First-principles data

C on Si's site with added H near the interface of nitrided SiO2 on 4H-SiC(11-20), 2.3 Å into the 4H-SiC from interface 1
functional: TASK
remark: one site in one model; the passivant doesn't stay bonded at the defect; the same calculation in HSE06 missed its lab check
Fermi level above the 4H-SiC VBM at which charge states +1 and 0 have equal formation energy: 1.45 eV
Fermi level above the 4H-SiC VBM at which charge states 0 and -1 have equal formation energy: 2.22 eV